{"formula": "PbPtSe", "sg": "P213", "xc": "r2SCAN", "volume [A^3/atom]": 22.2}
{"formula": "KLi₂Sb", "sg": "Pmmn, #59", "xc": "HSE06", "computed direct gap E_g^dir [eV]": 1.48, "ρ_calc [g cm⁻³]": 2.64, "decomposition energy (negative if stable) [meV atom⁻¹]": -14}
{"formula": "AlSi₂Tc₂", "sg": "I4/mmm, #139", "xc": "PBE", "net magnetic moment μ [Bohr magnetons per atom]": 0.00}
{"formula": "F₄Li₅O₂V", "sg": "P31m, #157", "case": "no spin", "xc": "r2SCAN+U", "computed band gap E_g [eV]": 1.42}